DFT results

Within DFT-PBEsol, a silver substitutional on mercury (site 2 of 3) in monoclinic Hg$_{3}$Zn$_{3}$S$_{4}$Se$_{2}$ (Cm) (1 out of 9) is found to have a calculated largest energy gap near the Fermi level of 0.274 eV and a calculated ε(lowest unoccupied) − ε(highest occupied) of 0.000 eV.
Within DFT-PBEsol, neutral antisite iron on the titanium sublattice in tetragonal Ti$_{2}$FeIr (P4/mmm) (periodic cell with 32 atoms) is found to have a mean outward relaxation of the nearest neighbours around the defect of -0.015 Å and a max. displacement of host atoms of 0.094 Å.
A neutral boron vacancy defect (site 1 of 2) in triclinic Cd$_{3}$B$_{2}$O$_{6}$ (P$\bar{1}$) (44-atom cell, chemical potentials of the pure elements) was studied in MACE-MPA-0+D3(BJ) (machine-learned potential), where its defect formation energy equals 8.41 eV.
A gallium substitutional on silicon in orthorhombic Ti$_{2}$SiGe$_{3}$ (C222) (1 out of 6) was studied in DFT-HSE06, where its DOS within ~0.4 eV of E$_{F}$ equals 0.304 states/eV per atom.
A niobium substitutional on titanium (site 2 of 2) in tetragonal Ti$_{2}$MoAl$_{5}$ (P4/mmm) (1 out of 8) was studied in r2SCAN+SOC, where its DOS within ~0.4 eV of E$_{F}$ equals 0.602 states/eV per atom.
Within r2SCAN+D3(BJ)+SOC, orthorhombic MgPtSi (Pnma) is found to have a DOS within ~0.4 eV of E$_{F}$ of 0.286 states/eV per atom.
Within DFT-HSE06, monoclinic Pd$_{8}$Cu$_{2}$In(100) surface (C2/m) (film thickness 19.8 Å) is found to have a calculated bandgap of 0.00 eV.
A neutral Hg-on-Zn antisite (site 3 of 3) in Hg3Zn3S2Se4 (P3m1) (48-atom cell) was studied in WC, where its calculated ε(lowest unoccupied) − ε(highest occupied) equals 0.038 eV.